DFT results

1. AlCu<sub>3</sub> (#59), 0.2 at.% excess Al, with the a axis shorter than b: RPBE + transition-state theory with r²SCAN vibrations (remark: the same calculation in r2SCAN missed its lab check on diffusion in compounds; leaves out a mechanism that could be faster; a lower path may exist) activation energy for net-transport (non-tracer) diffusion of Al along the c axis at 300 °C 1.57 eV, log₁₀(D<sub>c</sub> / cm² s⁻¹) for net Al transport at 100 °C (non-tracer) -24.7, log₁₀(D<sub>c</sub> / cm² s⁻¹) for net Al transport at 300 °C (non-tracer) -17.6, log₁₀(D<sub>c</sub> / cm² s⁻¹) for net Al transport at 400 °C (non-tracer) -15.5
2. Al<sub>3</sub>Ni<sub>5</sub> (#65), 0.2 at.% excess Al, with the a axis shorter than b: RPBE + transition-state theory with r²SCAN vibrations (remark: the same calculation in r2SCAN missed its lab check on diffusion in compounds; a lower path may exist) Arrhenius activation energy of the a-axis net-transport diffusion coefficient (not the tracer one) of Al at 300 °C 2.71 eV, log10 of the mass-transport (non-tracer) diffusion coefficient of Al along the a axis in cm²/s at 100 °C -39.8, log10 of the mass-transport (non-tracer) diffusion coefficient of Al along the a axis in cm²/s at 300 °C -27.0, log10 of the mass-transport (non-tracer) diffusion coefficient of Al along the a axis in cm²/s at 400 °C -23.5
3. TaAl<sub>3</sub> (#139), 0.2 at.% excess Ta, D022 structure: RPBE + transition-state theory with r²SCAN vibrations (remark: the same calculation in r2SCAN missed its lab check on diffusion in compounds; a lower path may exist) Arrhenius activation energy of the basal-plane mass-transport diffusion coefficient of Al (not the tracer coefficient) at 300 °C 2.09 eV, log10 D of Al (D in cm²/s, net transport, not tracer) at 100 °C, perpendicular to the c axis -30.2, log10 D of Al (D in cm²/s, net transport, not tracer) at 300 °C, perpendicular to the c axis -20.4, log10 D of Al (D in cm²/s, net transport, not tracer) at 400 °C, perpendicular to the c axis -17.7
4. LuAl<sub>3</sub> (#221), stoichiometric crystal: RPBE + transition-state theory with r²SCAN vibrations (remark: the same calculation in r2SCAN missed its lab check on diffusion in compounds; a lower path may exist) activation energy for net-transport (not tracer) diffusion of Al at 300 °C 1.74 eV, log₁₀ of the Al diffusivity for net mass transport (not the tracer diffusivity) in cm²/s at 100 °C -23.8, log₁₀ of the Al diffusivity for net mass transport (not the tracer diffusivity) in cm²/s at 300 °C -15.6, log₁₀ of the Al diffusivity for net mass transport (not the tracer diffusivity) in cm²/s at 400 °C -13.3
5. CaAl<sub>4</sub> (#139), 0.2 at.% excess Ca: RPBE + transition-state theory with r²SCAN vibrations (remark: the same calculation in r2SCAN missed its lab check on diffusion in compounds; a lower path may exist) Arrhenius activation energy of the basal-plane mass-transport diffusion coefficient of Al (not the tracer coefficient) at 300 °C 0.35 eV, log10 D of Al (D in cm²/s, net transport, not tracer) at 100 °C, perpendicular to the c axis -8.8, log10 D of Al (D in cm²/s, net transport, not tracer) at 300 °C, perpendicular to the c axis -7.2, log10 D of Al (D in cm²/s, net transport, not tracer) at 400 °C, perpendicular to the c axis -6.7
6. Al<sub>2</sub>Cu (#140), stoichiometric crystal: RPBE + transition-state theory with r²SCAN vibrations (remark: the same calculation in r2SCAN missed its lab check on diffusion in compounds; a lower path may exist) activation energy for net-transport (non-tracer) diffusion of Al along the c axis at 300 °C 1.71 eV, log₁₀(D<sub>c</sub> / cm² s⁻¹) for net Al transport at 100 °C (non-tracer) -24.3, log₁₀(D<sub>c</sub> / cm² s⁻¹) for net Al transport at 300 °C (non-tracer) -16.3, log₁₀(D<sub>c</sub> / cm² s⁻¹) for net Al transport at 400 °C (non-tracer) -14.1
7. Al<sub>3</sub>Cu<sub>2</sub> (#164), 0.2 at.% excess Cu: PBEsol + transition-state theory with r²SCAN vibrations (remark: the same calculation in r2SCAN missed its lab check on diffusion in compounds; a lower path may exist) activation energy for net-transport (non-tracer) diffusion of Al along the c axis at 300 °C 1.17 eV, log₁₀(D<sub>c</sub> / cm² s⁻¹) for net Al transport at 100 °C (non-tracer) -17.7, log₁₀(D<sub>c</sub> / cm² s⁻¹) for net Al transport at 300 °C (non-tracer) -12.4, log₁₀(D<sub>c</sub> / cm² s⁻¹) for net Al transport at 400 °C (non-tracer) -10.8
8. Al3V (I4/mmm), stoichiometric crystal, D022 structure: PBEsol + transition-state theory with r²SCAN vibrations (remark: the same calculation in r2SCAN missed its lab check on diffusion in compounds; a lower path may exist) Arrhenius activation energy of the basal-plane mass-transport diffusion coefficient of Al (not the tracer coefficient) at 300 °C 2.49 eV, log10 D of Al (D in cm²/s, net transport, not tracer) at 100 °C, perpendicular to the c axis -34.8, log10 D of Al (D in cm²/s, net transport, not tracer) at 300 °C, perpendicular to the c axis -23.1, log10 D of Al (D in cm²/s, net transport, not tracer) at 400 °C, perpendicular to the c axis -19.9
9. YAl<sub>2</sub> (#227), stoichiometric crystal: RPBE + transition-state theory with r²SCAN vibrations (remark: the same calculation in r2SCAN missed its lab check on diffusion in compounds; a lower path may exist) activation energy for net-transport (not tracer) diffusion of Al at 300 °C 2.32 eV, log₁₀ of the Al diffusivity for net mass transport (not the tracer diffusivity) in cm²/s at 100 °C -32.2, log₁₀ of the Al diffusivity for net mass transport (not the tracer diffusivity) in cm²/s at 300 °C -21.2, log₁₀ of the Al diffusivity for net mass transport (not the tracer diffusivity) in cm²/s at 400 °C -18.2
10. AlNi (#221), 0.2 at.% excess Al: RPBE + transition-state theory with r²SCAN vibrations (remark: the same calculation in r2SCAN missed its lab check on diffusion in compounds; a lower path may exist) activation energy for net-transport (not tracer) diffusion of Al at 300 °C 2.94 eV, log₁₀ of the Al diffusivity for net mass transport (not the tracer diffusivity) in cm²/s at 100 °C -41.1, log₁₀ of the Al diffusivity for net mass transport (not the tracer diffusivity) in cm²/s at 300 °C -27.2, log₁₀ of the Al diffusivity for net mass transport (not the tracer diffusivity) in cm²/s at 400 °C -23.4
11. NiAl<sub>3</sub> (#62), 0.2 at.% excess Ni: r²SCAN + transition-state theory with r²SCAN vibrations (remark: this method missed its lab check on diffusion in compounds; leaves out a mechanism that could be faster; a lower path may exist) Arrhenius activation energy of the a-axis net-transport diffusion coefficient (not the tracer one) of Al at 300 °C 1.85 eV, log10 of the mass-transport (non-tracer) diffusion coefficient of Al along the a axis in cm²/s at 100 °C -27.0, log10 of the mass-transport (non-tracer) diffusion coefficient of Al along the a axis in cm²/s at 300 °C -18.3, log10 of the mass-transport (non-tracer) diffusion coefficient of Al along the a axis in cm²/s at 400 °C -15.8, frequency factor D<sub>0</sub> for net Al transport along a (not the tracer value) 0.01 cm²/s, activation volume of the non-tracer, net-transport diffusivity of Al in the [100] direction 0.99 atomic volumes
12. LiAl<sub>3</sub> (#221), stoichiometric crystal: PBEsol + transition-state theory with r²SCAN vibrations (remark: the same calculation in r2SCAN missed its lab check on diffusion in compounds; a lower path may exist) activation energy for net-transport (not tracer) diffusion of Al at 300 °C 1.64 eV, log₁₀ of the Al diffusivity for net mass transport (not the tracer diffusivity) in cm²/s at 100 °C -23.3, log₁₀ of the Al diffusivity for net mass transport (not the tracer diffusivity) in cm²/s at 300 °C -15.6, log₁₀ of the Al diffusivity for net mass transport (not the tracer diffusivity) in cm²/s at 400 °C -13.5